DFT results

Task: estimate the r²SCAN+rVV10 result for the reaction Ga-O + H2O → Ga-OH + H-O of one molecule with one Ga-O bond in amorphous InGaZnO4 (at one 1.84 Å bond picked as typical, with the attacked Ga bonded to 4 O, and the leaving O to 2 Ga and 1 Zn at angles of 115° and 122° to the bond, with the molecule beside it, before it reacts) (remark: a learned potential made the glass; other bonds change too).
Answer: distance between the attacked Ga and the leaving O 1.84 Å, Ga–O distance (attacked atom to the molecule's O) 3.02 Å, distance between the attacking molecule's oxygen and the transferring hydrogen 1.03 Å and distance between the leaving O and the transferred H 3.02 Å